Simulation summary

1. Ir3Ge in I4/mcm, (101) facet, t_film = 6.6 Å: r2SCAN meta-GGA E_surf 2.06 J m⁻²
2. ordered Hf0.5Ti0.5WO4 in Immm, (001) facet, t_film = 3.4 Å: PET-OMat-S (machine-learned potential) E_surf 1.25 J m⁻²
3. Sc4RhInGa2 in R-3m, (11-20) surface, 11.8 Å film: MACE-MPA-0 (machine-learned potential) E_surf 1.02 J m⁻²
4. NaLi2AgI4 in I-42m, (100) facet, t_film = 6.6 Å: GGA-PBEsol E_surf 0.29 J m⁻²
5. Fe5Pt2Pd2Ni in P4mm, (110) surface, 7.5 Å film: r2SCAN meta-GGA E_surf 2.14 J m⁻²
6. HfAg4Zn5 in P4/mmm, (110) facet, t_film = 6.5 Å: r²SCAN+D3(BJ)-ATM (remark: doubtful: it includes the strain energy of another functional's geometry) E_surf 1.37 J m⁻²
7. LuBiO3 in Pnma, (100) surface, 9.1 Å film: GGA-PBEsol E_surf 0.93 J m⁻²
8. LaIrSn3 in I4mm, (100) facet, t_film = 11.9 Å: HSE12s (remark: doubtful: it includes the strain energy of another functional's geometry) E_surf 0.83 J m⁻²